First-principles data

PdTi2ZrSi4 in No. 6 | DFT-PBEsol | ⟨d⟩ from the Pd site to its 6 NNs 2.628 Å